[DFT-r2SCAN] Li1 Sn1 Yb1 in #187: ρ = 6.893 g/cc, average distance from each atom to its closest neighbor = 2.942 angstrom, unit cell dimension a = 4.844 angstrom, unit-cell parameter c = 10.62 angstrom, ⟨dNN⟩ (Sn site, 3-fold coordination) = 2.830 angstrom
[r²SCAN+D3(BJ)] ZnSeO4 in I41/a, -0.75% uniaxial strain along [100]: ρ = 5.018 g/cc, average distance from each atom to its closest neighbor = 1.717 angstrom, shortest center-to-vertex distance in the Zn coordination polyhedron = 1.999 angstrom, maximum first-shell Zn–neighbour separation r_max = 2.001 angstrom
[DFT-r2SCAN] Au2 Cu1 Pd3 Sn8 in #6: formation energy per atom = -0.26 eV atom⁻¹
[SevenNet-0 (machine-learned potential)] Al2 Cr1 Os3 in #65: formation energy per atom = -0.32 eV atom⁻¹